{"compound": "Ca2Cu2PAs", "space_group": "P-6m2, hexagonal", "method": "N12-SX", "theoretical E_g^dir [eV]": 1.237}
{"compound": "Y4Bi3", "space_group": "I-43d, cubic", "system": "Sn_Bi, 1-in-12 replacement", "method": "r2SCAN", "density of states N(E) averaged over approximately E_F ± 0.4 eV [states/eV per atom]": 0.923}
{"compound": "NiCN2 (nickel carbodiimide)", "space_group": "Cmcm, orthorhombic", "method": "HSE06", "theoretical width of the largest electronic gap close to E_F [eV]": 3.185, "theoretical energy gap between occupied and unoccupied states [eV]": 3.185, "largest on-site spin moment [μ_B]": 1.564}
{"compound": "NbV2", "space_group": "Fd-3m, cubic", "system": "W_Nb, 1-in-8 replacement", "method": "PBEsol", "substitution energy E_sub [eV]": -0.14}
{"compound": "Ni7In3", "space_group": "C2/m, monoclinic", "method": "HSE06", "theoretical band gap E_g [eV]": 0.00}
{"compound": "TaSiP", "space_group": "P4/nmm", "system": "(100) surface, 6.8 Å film", "method": "r2SCAN", "density of states N(E) averaged over approximately E_F ± 0.2 eV [states/eV per atom]": 0.416}
{"compound": "CdBr2 (cadmium bromide)", "space_group": "R-3m, rhombohedral", "method": "LDA", "V/N [Å^3/atom]": 26.6}
{"compound": "(010) CaMg5Se6 surface", "space_group": "C2/m, monoclinic", "system": "5.9 Å slab", "method": "HSE06", "mean nearest-neighbour (NN) spacing [Å]": 2.703, "geometric slab thickness excluding atomic radii [Å]": 4.098, "shortest interatomic contact [Å]": 2.634}
{"compound": "Ti2Mn3PdCd2", "space_group": "Fmmm", "method": "PBEsol", "remark": "doubtful", "average distance d_avg from Pd to the 12 nearest atoms [Å]": 2.771}
{"compound": "(100) MoCo3 surface", "space_group": "Pmmn, orthorhombic", "system": "8.0 Å slab", "method": "r2SCAN", "remark": "doubtful", "density of states N(E) averaged over approximately E_F ± 0.2 eV [states/eV per atom]": 0.843, "near-E_F spin polarization [%]": -15.43, "largest on-site spin moment [μ_B]": 1.521}
{"compound": "CaIrSn", "space_group": "P31m", "method": "r2SCAN", "density of states N(E) averaged over approximately E_F ± 0.4 eV [states/eV per atom]": 0.456}
{"compound": "(110) Pd8Si2P surface", "space_group": "C2/m, monoclinic", "system": "7.7 Å slab", "method": "HSE06", "work function [eV]": 4.50}
{"compound": "In2Ga4TeS3Se2", "space_group": "Cm, monoclinic", "method": "optB88-vdW", "theoretical band gap E_g [eV]": 1.15}
{"compound": "Al4TeS5", "space_group": "Imm2, orthorhombic", "method": "r2SCAN", "remark": "doubtful", "hole effective mass (harmonic mean over directions) [m_0]": 2.320}
{"compound": "(10-10) UPtIn surface", "space_group": "P-62m, hexagonal", "system": "12.6 Å slab", "method": "PBEsol", "density of states N(E) averaged over approximately E_F ± 0.2 eV [states/eV per atom]": 2.324, "near-E_F spin polarization [%]": 70.31, "largest on-site spin moment [μ_B]": 2.216}
{"compound": "Ag2WSe4", "space_group": "I-42m, tetragonal", "system": "nanosheet, 2 ML", "method": "rVV10", "theoretical E_g^dir [eV]": 1.305}